DFT results

β-DyH<sub>2</sub>(110)/cubic Lu<sub>2</sub>Ti<sub>2</sub>O<sub>7</sub>(110) interface by r²SCAN+rVV10 -> d<sub>min</sub> (film–substrate) 1.95 angstrom, potential step due to the interface dipole -1.46 eV
hexagonal La<sub>10</sub>Si<sub>8</sub>O<sub>3</sub>(10-10)/rhombohedral NaBiO<sub>3</sub>(0001) interface by r²SCAN+rVV10 -> d<sub>min</sub> (film–substrate) 2.17 angstrom, potential step due to the interface dipole -1.38 eV
cubic HfC(100)/orthorhombic Sr<sub>3</sub>P<sub>4</sub>(110) interface by r²SCAN+rVV10 -> d<sub>min</sub> (film–substrate) 1.81 angstrom, potential step due to the interface dipole 1.20 eV
P63/mmc NiAs(10-10) on P4/nmm LaCuOSe(100) by r²SCAN+rVV10 -> d<sub>min</sub> (film–substrate) 1.89 angstrom, potential step due to the interface dipole 1.40 eV
cubic ZrC(100)/orthorhombic Si<sub>2</sub>CN<sub>4</sub>(100) interface by r²SCAN+rVV10 -> d<sub>min</sub> (film–substrate) 1.90 angstrom, potential step due to the interface dipole -1.49 eV
CsCl-type TbMg(100)/cubic MnS(100) interface by r²SCAN+rVV10 -> d<sub>min</sub> (film–substrate) 2.67 angstrom, potential step due to the interface dipole -0.63 eV
orthorhombic SrSn(010)/orthorhombic AlO<sub>2</sub>H(100) interface by r²SCAN+rVV10 -> d<sub>min</sub> (film–substrate) 2.57 angstrom, potential step due to the interface dipole 0.22 eV
tetragonal Zr<sub>3</sub>Te(110)/orthorhombic CdP<sub>2</sub>(100) interface by r²SCAN+rVV10 -> d<sub>min</sub> (film–substrate) 2.50 angstrom, potential step due to the interface dipole -0.65 eV
Pnma Ni2Si(001) on P2/c ScTaO4(110) by r²SCAN+rVV10 -> d<sub>min</sub> (film–substrate) 1.67 angstrom, potential step due to the interface dipole 0.49 eV
tetragonal NbAs(101)/tetragonal AgGaS<sub>2</sub>(110) interface by r²SCAN+rVV10 -> d<sub>min</sub> (film–substrate) 2.44 angstrom, potential step due to the interface dipole -0.85 eV
orthorhombic Cr<sub>3</sub>C<sub>2</sub>(001)/B3 AlSb(100) interface by r²SCAN+rVV10 -> d<sub>min</sub> (film–substrate) 2.15 angstrom, potential step due to the interface dipole 0.35 eV
Ibam Ti6Ge5(010) on Pnma GdGaO3(100) by r²SCAN+rVV10 -> d<sub>min</sub> (film–substrate) 1.86 angstrom, potential step due to the interface dipole 0.21 eV
NaCl-type ThP(100)/orthorhombic PbCl<sub>2</sub>(100) interface by r²SCAN+rVV10 -> d<sub>min</sub> (film–substrate) 2.77 angstrom, potential step due to the interface dipole -1.82 eV
CsCl-type PrMg(100)/cubic TiNiSn(100) interface by r²SCAN+rVV10 -> d<sub>min</sub> (film–substrate) 2.63 angstrom, potential step due to the interface dipole -1.27 eV
Im-3m W(110) on P63mc InN(10-10) by r²SCAN+rVV10 -> d<sub>min</sub> (film–substrate) 1.94 angstrom, potential step due to the interface dipole 0.31 eV
monoclinic Nb<sub>2</sub>Se(001)/trigonal Ge<sub>2</sub>As<sub>2</sub>Te<sub>5</sub>(0001) interface by r²SCAN+rVV10 -> d<sub>min</sub> (film–substrate) 2.91 angstrom, potential step due to the interface dipole -0.60 eV
P63/mcm Zr5Si3(10-10) on P63/m Si3N4(10-10) by r²SCAN+rVV10 -> d<sub>min</sub> (film–substrate) 2.31 angstrom, potential step due to the interface dipole -1.36 eV
C2/m Hf2Te(001) on R-3m Ba2NF(01-12) by r²SCAN+rVV10 -> d<sub>min</sub> (film–substrate) 3.44 angstrom, potential step due to the interface dipole 1.60 eV
B32 LiGa(100)/orthorhombic Sr<sub>3</sub>GeO(010) interface by r²SCAN+rVV10 -> d<sub>min</sub> (film–substrate) 1.81 angstrom, potential step due to the interface dipole 1.56 eV
C2/m TaSb2(10-1) on P212121 Ag2GeO3(010) by r²SCAN+rVV10 -> d<sub>min</sub> (film–substrate) 1.90 angstrom, potential step due to the interface dipole -0.27 eV
bcc Cs(100)/rhombohedral RbNdO<sub>2</sub>(0001) interface by r²SCAN+rVV10 -> d<sub>min</sub> (film–substrate) 2.87 angstrom, potential step due to the interface dipole 3.53 eV
tetragonal MoO<sub>2</sub>(100)/cubic RbF(100) interface by r²SCAN+rVV10 -> d<sub>min</sub> (film–substrate) 2.92 angstrom, potential step due to the interface dipole 0.33 eV
Pnma Co2Si(001) on P63mc AlN(11-20) by r²SCAN+rVV10 -> d<sub>min</sub> (film–substrate) 1.82 angstrom, potential step due to the interface dipole 0.69 eV
I-4 Ni3P(110) on C2/m BiSe2(100) by r²SCAN+rVV10 -> d<sub>min</sub> (film–substrate) 2.32 angstrom